First-principles data

When a C atom (in C14H17Ru; bonded to 3 H and C; 3.3 Å above the adsorbate-free surface's top heavy atom) of reacted Ru(EtCp)2 (split into C14H17Ru (on Ir) and H (on Ir)) on adsorbate-free Ir(111) (adsorption density 0.98 nm⁻²) is calculated with r2SCAN on r2SCAN+rVV10 geometries (remark: other products may be lower), the Q_Bader of C (ground state) is -0.02 e, the net Bader charge of the core-ionized carbon atom, core-hole charge included is -1.13 e and the ΔN_Bader of the adsorbate (core-hole state minus ground state, overestimates charge transfer) is 0.61.
We ran r2SCAN on r2SCAN+rVV10 geometries on a surface C atom (bonded to 3 H, and to C of the adsorbate; 1.1 Å above the adsorbate-free surface's top heavy atom) beside reacted HCOOH (turned into C2H5O2 (with CH3 from the slab, on Si)) on amorphous SiO2 with 4.1 Si-CH3 per nm² (coverage 0.69 per nm²) (remark: one small patch, and a learned potential made the glass; other products may be lower) and found that its Q_Bader of C (ground state) is -0.03 e and its net Bader charge of the core-ionized carbon atom, core-hole charge included is -1.10 e.
We ran r2SCAN on r2SCAN+rVV10 geometries on a C atom (in a molecule with no bond to the surface; bonded to 3 H and C) of intact adsorbed acetic acid on Si(100)-(2×1), with one OH and one H on each dimer, and every OH on the same side of the row (coverage 0.85 per nm²) (remark: at best metastable, as a reacted form is lower) and found that its Q_Bader of C (ground state) is -0.04 e, its net Bader charge of the core-ionized carbon atom, core-hole charge included is -1.12 e and its ΔN_Bader of the adsorbate (core-hole state minus ground state, overestimates charge transfer) is 0.08.
We ran r2SCAN on r2SCAN+rVV10 geometries on a C atom (bonded to 3 H and C) of intact adsorbed acetic acid on adsorbate-free Cu(111) (adsorption density 1.14 nm⁻²) and found that its Q_Bader of C (ground state) is -0.03 e.
We ran r2SCAN on r2SCAN+rVV10 geometries on a C atom (bonded to 3 H and C) of intact adsorbed GaEt3 on clean C54 TiSi2(001) surface (adsorption density 0.64 nm⁻²) (remark: the thin slab distorts; the surface is metastable, as it has a lower form; at best metastable, as a reacted form is lower) and found that its Q_Bader of C (ground state) is 0.04 e, its net Bader charge of the core-ionized carbon atom, core-hole charge included is -1.11 e and its ΔN_Bader of the adsorbate (core-hole state minus ground state, overestimates charge transfer) is 0.43.
We ran r2SCAN on r2SCAN+rVV10 geometries on a C atom (bonded to F and 2 C, and to Zn of the surface) of intact adsorbed hexafluorobutadiene on clean amorphous InGaZnO4 surface (adsorption density 0.86 nm⁻²) (remark: one small patch, and a learned potential made the glass; a bond of the surface opens) and found that its Q_Bader of C (ground state) is 0.20 e, its net Bader charge of the core-ionized carbon atom, core-hole charge included is -0.51 e and its ΔN_Bader of the adsorbate (core-hole state minus ground state, overestimates charge transfer) is 0.54.
We ran r2SCAN on r2SCAN+rVV10 geometries on a C atom (in C8H11O2Si; bonded to H and 2 C; one of 5 alike) of the adsorbed product of the step N-H* + SiPh(OMe)3 → N-SiPh(OMe)2* + MeOH on NH2- and NH-covered beta-phase Si3N4(0001) (6.0 and 6.0 per nm², respectively) (adsorption density 0.67 nm⁻²) (remark: the product may have lower forms) and found that its Q_Bader of C (ground state) is -0.07 e, its net Bader charge of the core-ionized carbon atom, core-hole charge included is -1.23 e, its ΔN_Bader of the adsorbate (core-hole state minus ground state, overestimates charge transfer) is 0.11 and its range of initial-state C 1s core-level shifts among like atoms (max − min) is 0.10 eV.
We ran r2SCAN on r2SCAN+rVV10 geometries on a C atom (in C3H5O2; bonded to 2 H and 2 C) of reacted EtCOOH (split into C3H5O2 (on Ti) and H (on Ti)) on clean TiN(100) surface (adsorption density 0.86 nm⁻²) (remark: other products may be lower; the hole is probably overscreened in this small cell; a charge-transfer final state, so the main line may lie higher) and found that its net Bader charge of the core-ionized carbon atom, core-hole charge included is -1.08 e and its ΔN_Bader of the adsorbate (core-hole state minus ground state, overestimates charge transfer) is 0.52.
When a C atom (in C6H14N; bonded to 3 H and C; one of 4 alike) of the adsorbed product of the step SiH3(NiPr2) → SiH3* + NiPr2* on adsorbate-free Ru(0001) (adsorption density 0.99 nm⁻²) is calculated with r2SCAN on r2SCAN+rVV10 geometries (remark: the product may have lower forms), the Q_Bader of C (ground state) is 0.02 e and the range of initial-state C 1s core-level shifts among like atoms (max − min) is 0.15 eV.
When a C atom (bonded to H and 2 O) of intact adsorbed HCOOH on Mo(110)-(2×1) with 0.5 ML of O in threefold hollow sites (adsorption density 0.89 nm⁻²) is calculated with r2SCAN on r2SCAN+rVV10 geometries (remark: at best metastable, as a reacted form is lower), the Q_Bader of C (ground state) is 1.61 e, the net Bader charge of the core-ionized carbon atom, core-hole charge included is 0.37 e and the ΔN_Bader of the adsorbate (core-hole state minus ground state, overestimates charge transfer) is 1.03.
When the N–N complex (N_i–N_i) in 4H-silicon carbide (4H polytype, 0 charge state, C site with 4 Si neighbors at 1.89 Å) is calculated with DFT (r2SCAN), the Bader charge on a single C atom at 3.4 Å from the defect centre is -2.74 e, the Bader charge on a single C atom at 3.5 Å from the defect centre is -2.75 e and the Bader charge on a single C atom at 4.9 Å from the defect centre is -2.76 e.
We ran r2SCAN on r2SCAN+rVV10 geometries on a C atom (bonded to 3 H and C; one of 6 alike) of gaseous triisopropylgallium (Ga(iPr)3) (molecule in vacuo) and found that its Q_Bader of C (ground state) is 0.02 e, its net Bader charge of the core-ionized carbon atom, core-hole charge included is -1.08 e and its range of initial-state C 1s core-level shifts among like atoms (max − min) is 0.15 eV.
When a C atom (in C4H12NSi; bonded to 3 H and Si; one of 2 alike) of the adsorbed product of the step O-H* + SiMe2(NMe2)2 → O-SiMe2(NMe2)* + HNMe2 on hydroxylated monoclinic HfO2(-111), with 2.3 terminal OH and 2.3 bridging OH per nm² (coverage 0.76 per nm²) is calculated with r2SCAN on r2SCAN+rVV10 geometries (remark: the product may have lower forms), the Q_Bader of C (ground state) is -0.69 e, the net Bader charge of the core-ionized carbon atom, core-hole charge included is -1.40 e, the ΔN_Bader of the adsorbate (core-hole state minus ground state, overestimates charge transfer) is 0.12 and the range of initial-state C 1s core-level shifts among like atoms (max − min) is 0.22 eV.
We ran r2SCAN on r2SCAN+rVV10 geometries on a C atom (in C10H9Ru; bonded to H, 2 C and Ru, and to Ru of the surface) of reacted RuCp2 (split into C10H9Ru (on Al and Ru) and H (on Ru)) on clean RuAl(110) surface (adsorption density 1.00 nm⁻²) (remark: other products may be lower) and found that its Q_Bader of C (ground state) is -0.23 e, its net Bader charge of the core-ionized carbon atom, core-hole charge included is -1.25 e and its ΔN_Bader of the adsorbate (core-hole state minus ground state, overestimates charge transfer) is 0.82.
When a C atom (bonded to 3 H and C) of intact adsorbed acetic acid on bare Al(111) (coverage 0.91 per nm²) is calculated with r2SCAN on r2SCAN+rVV10 geometries, the Q_Bader of C (ground state) is 0.03 e, the net Bader charge of the core-ionized carbon atom, core-hole charge included is -1.10 e and the ΔN_Bader of the adsorbate (core-hole state minus ground state, overestimates charge transfer) is 0.37.
When a C atom (in C9H24HfN3; bonded to 3 H and N; one of 3 alike) of the adsorbed product of the step Ge-H* + Hf(NEtMe)4 → Ge-Hf(NEtMe)3* + HNEtMe on H-terminated Ge(100)-(2×1) (one H per dimer atom) (adsorption density 0.78 nm⁻²) is calculated with r2SCAN on r2SCAN+rVV10 geometries (remark: the product may have lower forms), the Q_Bader of C (ground state) is 0.40 e, the net Bader charge of the core-ionized carbon atom, core-hole charge included is -0.76 e, the ΔN_Bader of the adsorbate (core-hole state minus ground state, overestimates charge transfer) is 0.14 and the range of initial-state C 1s core-level shifts among like atoms (max − min) is 0.14 eV.
We ran r2SCAN on r2SCAN+rVV10 geometries on a C atom (in C2H5Zn; bonded to 3 H and C) of reacted ZnEt2 (split into C2H5Zn (on Ge) and C2H5 (on Si)) on Si0.5Ge0.5(100)-(2×1), with one H on each dimer atom (coverage 0.82 per nm²) (remark: one random arrangement of the alloy; other products may be lower) and found that its Q_Bader of C (ground state) is 0.02 e, its net Bader charge of the core-ionized carbon atom, core-hole charge included is -1.08 e and its ΔN_Bader of the adsorbate (core-hole state minus ground state, overestimates charge transfer) is 0.27.
When a C atom (bonded to H and 2 C) of intact adsorbed acetylacetone (enol) on clean (0001)-oriented α-Al2O3 surface (adsorption density 0.73 nm⁻²) is calculated with r2SCAN on r2SCAN+rVV10 geometries (remark: at best metastable, as a reacted form is lower; less sure, as electrons probably drifted into a level that the hole pulls down), the net Bader charge of the core-ionized carbon atom, core-hole charge included is -1.24 e and the ΔN_Bader of the adsorbate (core-hole state minus ground state, overestimates charge transfer) is 0.21.
We ran r2SCAN on r2SCAN+rVV10 geometries on a C atom (in CHF2; bonded to H and 2 F, and to N of the surface) of reacted CF2 (turned into CHF2 (with H from the slab, on N)) on AlN(0001), with NH2 on three in four of the top Al atoms and NH3 on the rest (coverage 1.00 per nm²) (remark: the slab has an unscreened polarization field; other products may be lower) and found that its Q_Bader of C (ground state) is 1.51 e, its net Bader charge of the core-ionized carbon atom, core-hole charge included is 0.39 e and its ΔN_Bader of the adsorbate (core-hole state minus ground state, overestimates charge transfer) is 0.95.